Within SevenNet-0 (machine-learned potential), CaY2InO [P4/mmm] is found to have a c44 of 30.93 GPa, an isotropic Poisson ratio (VRH) of 0.296, a vL (polycrystal) of 4.667 km s⁻¹, a shear sound speed (polycrystalline) of 2.511 km s⁻¹ and a Debye temperature derived from elastic moduli of 298.1 K.